We ran rev-vdW-DF2 on the reaction Zr(N(CH3)2)* + H* → Zr* + HN(CH3)2* on Al-terminated D023-ZrAl3(110) and found that its Zr-N distance in the transition state (breaking bond) is 2.52 Å, its N-H distance in the transition state (forming bond) is 1.27 Å, its magnitude of the transition state's imaginary frequency (rigid slab) is 1124 cm-1, its net Bader charge on the adsorbate in the transition state is 0.11 e and its zero-point correction to the forward barrier is 0.01 eV.